DFT results

Crystal & Case & Method & Remark & Result \\
\hline
pristine Cu(111) & reaction C5H7N2* + H2O → IMe + OH* at a full inhibitor layer of 1,3-dimethylimidazol-2-ylidene (bound by IMe → C5H7N2* + ½ H2; 3.4 per nm²), 1.48 nm² cell, gas at 10 Pa & transition-state theory on optB88-vdW//r²SCAN+rVV10 & r2SCAN+rVV10 missed its lab check on layers' densities and losses & Arrhenius parameter E_a for the rate constant from the adsorbed state at 250 °C 0.79 eV; base-10 logarithm of the unimolecular rate constant from the adsorbed state in s⁻¹ at 250 °C 3.3; common logarithm of the rate coefficient for the reverse process (per second) at 250 °C 4.5; Arrhenius-form activation energy for release of the gaseous product from the surface at 250 °C 0.95 eV; log10 of the first-order rate constant for desorption of the gaseous product in s⁻¹ at 250 °C 9.4; log10 of the reactive sticking probability at 250 °C -8.0 \\
θ-TaN(0001) (full NH layer at the lattice positions of the next N) & reaction N-H* + MoF6 → N-MoF5* + HF, 0.89 nm² cell, gas at 10 Pa & transition-state theory on optB88-vdW//r²SCAN+rVV10 & r2SCAN+rVV10 missed its lab check on sticking probabilities; includes a rearrangement of the surface; its electronic state is in doubt & Arrhenius parameter E_a for the rate constant from the adsorbed state at 250 °C 1.44 eV; base-10 logarithm of the unimolecular rate constant from the adsorbed state in s⁻¹ at 250 °C -2.4 \\